First-principles data

At the HSE06 hybrid DFT level, the strontium magnesium zinc antimonide Sr4MgZnSb4 in Cm shows an average distance d_avg from Sb to the 2 nearest atoms of 2.875 Å. According to HSE06 hybrid DFT, Rb6Na2Au4BiSb3 in Cm has an average distance d_avg from Sb to the 2 nearest atoms of 2.658 Å and an average distance d_avg from Bi to the 2 nearest atoms of 2.739 Å.